Calculated properties

Within RPBE + transition-state theory with r2SCAN vibrations, the yttrium silicide YSi (space group Cmcm) (Si-rich by 0.2 at.%) (remark: the same calculation in r2SCAN missed its lab check on diffusion in compounds; a lower path may exist) is found to have an activation energy for net-transport (not tracer) diffusion of Y along the a axis at 300 °C of 1.90 eV, a base-10 logarithm of the net-transport diffusion coefficient of yttrium along [100], as distinct from its tracer value, in cm²/s at 100 °C of -31.3, a base-10 logarithm of the net-transport diffusion coefficient of yttrium along [100], as distinct from its tracer value, in cm²/s at 300 °C of -22.3 and a base-10 logarithm of the net-transport diffusion coefficient of yttrium along [100], as distinct from its tracer value, in cm²/s at 400 °C of -19.8. Within r2SCAN+SOC + Boltzmann transport with a constant relaxation time, intermetallic NaHg2 (space group P6/mmm) (after r2SCAN structural relaxation) (remark: the same calculation in r2SCAN missed its lab check on Hall coefficients for a constant mean free path; the lattice has imaginary phonons at 295 K in one or more functionals; a component's sign depends on the scattering that is assumed) is found to have a weak-field ordinary Hall coefficient at 295 K with the magnetic field along the a axis of -0.311 ×10⁻¹⁰ m³/C, a normal Hall coefficient at 295 K in a weak magnetic field parallel to c (negative for n-type conduction) of 0.204 ×10⁻¹⁰ m³/C and a directionally averaged low-field Hall coefficient R_0 at T = 295 K of -0.140 ×10⁻¹⁰ m³/C. Within PW6B95-D3(BJ)//ωB97X-D3(BJ), the gas-phase formation of BBr2CH2CH3 and Zn(C2H5)Br from BBr3 and Zn(C2H5)2 via ligand exchange (remark: not checked against measurements) is found to have an enthalpy of activation at 298 K (singlet pathway, from separated reactants) of 1.8 kJ/mol. low-density a-InGaZnO4 containing one V_O, ρ = 4.75 g cm⁻³ (168-atom model no. 8, E_F = E_CBM, chemical potential from ½O2) was studied in DD-PBE0 (remark: a learned potential made the glass; not checked against measurements; corrected for the glass's own relaxation), where its formation energy E^f[X^q] of the lowest-energy site, q = +2 equals 4.04 eV. The band of the Si-O stretch of OH bonded to Si (mixed with the motion of the slab's own bonds; the lower in wavenumber of 2 such; one mode per cell) at the reacting site before the step O-H* + SiCl4 → O-SiCl3* + HCl on amorphous SiO2 surface model (OH coverage = 4.1 nm⁻²) (lateral cell size 1.5 nm²) was studied in GGA-PBEsol (remark: one small patch, and a learned potential made the glass), where its average length of the bonds undergoing the stretching vibration equals 1.646 angstrom. the gas-phase dissociation Hf(MeCp)Me⁻ → Hf(MeCp) + CH3⁻ was studied in ωB97M-V//ωB97X-D3(BJ) (remark: not checked against measurements), where its dissociation energy D_0 equals 3.43 eV. Within HSE06 on r2SCAN+rVV10 geometries, Pca2_1 ZrO2:Si with 3.12% Si on the cation sublattice and 1.56% uncompensated O vacancies on the O sublattice (0 GPa, one Zr31SiO63 quasirandom supercell, lowest of the unconstrained ferroelectric switching paths found, 32 formula units) (remark: not checked against measurements; may be too low; the saddle is unconfirmed; a path that begins at a vacancy wasn't tried) is found to have a polarization reversal barrier of 62.5 meV per formula unit. the reactant complex of the gas-phase oxidative addition Ru(tmm)(CO)2 + SiH2Cl2 → Ru(SiH2Cl)(tmm)Cl(CO)2 (singlet; tmm: trimethylenemethane) was studied in PBE0-D3(BJ)//ωB97X-D3(BJ) (remark: not checked against measurements), where its enthalpy relative to the separated reactants at 298 K equals -134.8 kJ/mol. Within r2SCAN on r2SCAN+rVV10 geometries, a C atom (bonded to H and 3 C) of gaseous isobutane (isolated, in vacuum) is found to have a Q_Bader of C (ground state) of 0.10 e and a net Bader charge of the core-ionized carbon atom, core-hole charge included of -1.05 e. Within GGA-PBEsol, perovskite-type SrTiO3 ((110) epitaxy on SrNbO3, misfit fully accommodated elastically, film symmetry Cc) (remark: not checked against measurements) is found to have a lowest zone-center optical phonon frequency of the 20-atom cell without LO-TO splitting of 40 cm⁻¹ and an ω_max(Γ) (optical modes, 20-atom cell, no LO-TO splitting) of 793 cm⁻¹. Within r²SCAN, a native As interstitial (As(i)) in cubic GaAs (in the q = -1 charge state) (remark: such values missed their lab check, which had only other elements; one k-point can split like atoms by about 0.3 eV) is found to have an initial-state E_B(defective) − E_B(pristine) for Ga 2p, averaged over 2 atoms 2.5 Å from the defect center of -0.62 eV, an initial-state E_B(defective) − E_B(pristine) for Ga 2p, averaged over 2 atoms 2.9 Å from the defect center of -0.69 eV, an initial-state E_B(defective) − E_B(pristine) for Ga 2p, averaged over 2 atoms 4.5 Å from the defect center of -0.14 eV and an initial-state E_B(defective) − E_B(pristine) for Ga 2p, averaged over 2 atoms 4.6 Å from the defect center of -0.16 eV. the reaction Ni(Me-amd)2(g) + H2(g) → Ni(s) + 2 HMe-amd(g) (HMe-amd: N,N'-dimethylacetamidine, Me-amd: N,N'-dimethylacetamidinate) was studied in CCSD(T) with measured sublimation enthalpies, where its heat of reaction at 298 K (ΔH) equals -0.85 eV.